adsorbate-free Ir (111) facet, F atom (bonded to Mo, and to Ir of the surface; one of 3 alike) of intact adsorbed MoF6, adsorbed at an areal density of 0.98/nm² | r2SCAN on r2SCAN+rVV10 geometries (remark: partly dissociated, with a bond stretched by over 18%) | atoms-in-molecules (AIM) charge on F in the ground state: -0.63 e | final-state partial charge on F from Bader analysis, including the charge of the core hole: -0.02 e | Bader electrons gained by the adsorbate upon core-hole creation (overestimates the charge transfer): 0.58 | highest minus lowest initial-state F 1s core-level shift (CLS) among like atoms: 0.35 eV
CaF2 in Fm-3m, fluorite structure | DFT-r2SCAN | Bader charge of F (on the site beside 4 Ca and 6 F): -0.84 e | Bader charge of Ca (on the site beside 8 F): 1.69 e
dried amorphous SiO2 surface with strained, exposed Si and a free OH density of 1.4 nm⁻², F atom (in F5W; bonded to W; one of 5 alike) of reacted WF6 (split into F5W (on O) and F (on Si)), adsorbed at an areal density of 0.69/nm² | r2SCAN on r2SCAN+rVV10 geometries (remark: one small patch, and a learned potential made the glass; the surface is metastable, as it has a lower form; other products may be lower) | atoms-in-molecules (AIM) charge on F in the ground state: -0.58 e | highest minus lowest initial-state F 1s core-level shift (CLS) among like atoms: 0.53 eV
InGaZnO4 (amorphous, bare surface), F atom (bonded to 2 Zn of the surface) of reacted ClF3 (split into ClF2 (on In and O) and F (on Zn)), adsorbed at an areal density of 0.86/nm² | r2SCAN on r2SCAN+rVV10 geometries (remark: one small patch, and a learned potential made the glass; other products may be lower) | atoms-in-molecules (AIM) charge on F in the ground state: -0.76 e | final-state partial charge on F from Bader analysis, including the charge of the core hole: -0.01 e | Bader electrons gained by the adsorbate upon core-hole creation (overestimates the charge transfer): 0.24
amorphous Al2O3 with 7.2 F per nm², F atom (bonded to Al of the surface) of reacted XeF2 (split into Xe (with no bond to the surface) and 2 × F (on Al)), coverage 0.90 per nm² | r2SCAN on r2SCAN+rVV10 geometries (remark: one small patch, and a learned potential made the glass; the surface is metastable, as it has a lower form; other products may be lower) | atoms-in-molecules (AIM) charge on F in the ground state: -0.85 e | final-state partial charge on F from Bader analysis, including the charge of the core hole: 0.02 e | Bader electrons gained by the adsorbate upon core-hole creation (overestimates the charge transfer): 0.13
TiSi in Pnma, one F atom captured by the Si monovacancy, F coordinated by 3 Ti | DFT-r2SCAN | F Bader charge: -0.84 e | QTAIM atomic basin volume of F: 10.4 Å^3
adsorbate-free Rh (111) facet, F atom (bonded to 3 Rh of the surface; one of 2 alike) of reacted F2 (split into 2 × F (on Rh)), adsorbed at an areal density of 1.01/nm² | r2SCAN on r2SCAN+rVV10 geometries (remark: other products may be lower) | atoms-in-molecules (AIM) charge on F in the ground state: -0.63 e | final-state partial charge on F from Bader analysis, including the charge of the core hole: -0.05 e | Bader electrons gained by the adsorbate upon core-hole creation (overestimates the charge transfer): 0.43
Ni3Al in Pm-3m, F interstitial defect, lowest-energy site, F coordinated by 1 Al and 3 Ni | DFT-r2SCAN (remark: run without spin, though r2SCAN would give the crystal moments) | F Bader charge: -0.83 e | QTAIM atomic basin volume of F: 7.8 Å^3
pristine NiAl (110) facet, F atom (bonded to Si; one of 2 alike) of intact adsorbed SiF4, adsorbed at an areal density of 1.08/nm² | r2SCAN on r2SCAN+rVV10 geometries (remark: partly dissociated, with a bond stretched by over 18%) | atoms-in-molecules (AIM) charge on F in the ground state: -0.84 e | final-state partial charge on F from Bader analysis, including the charge of the core hole: -0.04 e | Bader electrons gained by the adsorbate upon core-hole creation (overestimates the charge transfer): 0.57
adsorbate-free W (110) facet, F atom (bonded to 2 W of the surface; one of 2 alike) of reacted XeF2 (split into Xe (on W) and 2 × F (on W)), adsorbed at an areal density of 0.88/nm² | r2SCAN on r2SCAN+rVV10 geometries (remark: other products may be lower) | atoms-in-molecules (AIM) charge on F in the ground state: -0.72 e | final-state partial charge on F from Bader analysis, including the charge of the core hole: -0.06 e | Bader electrons gained by the adsorbate upon core-hole creation (overestimates the charge transfer): 0.35
β-Si3N4(0001) with 6.0 NH2 and 6.0 NH per nm², F atom (in F2Si; bonded to Si; one of 2 alike) of reacted SiF2 (turned into F2H2NSi (with NH2 from the slab, on Si)), coverage 0.67 per nm² | r2SCAN on r2SCAN+rVV10 geometries (remark: other products may be lower) | atoms-in-molecules (AIM) charge on F in the ground state: -0.86 e | final-state partial charge on F from Bader analysis, including the charge of the core hole: -0.03 e | Bader electrons gained by the adsorbate upon core-hole creation (overestimates the charge transfer): 0.46 | highest minus lowest initial-state F 1s core-level shift (CLS) among like atoms: 0.08 eV
fluorinated monoclinic HfO2(-111) surface (18.3 F/nm²), surface F atom (bonded to Hf, and to Hf of the adsorbate; 0.1 Å below the adsorbate-free surface's top heavy atom) beside intact adsorbed HfCl4, adsorbed at an areal density of 0.76/nm² | r2SCAN on r2SCAN+rVV10 geometries (remark: the surface is metastable, as it has a lower form; partly dissociated, with a bond stretched by over 18%; a bond of the surface opens) | atoms-in-molecules (AIM) charge on F in the ground state: -0.74 e | final-state partial charge on F from Bader analysis, including the charge of the core hole: -0.01 e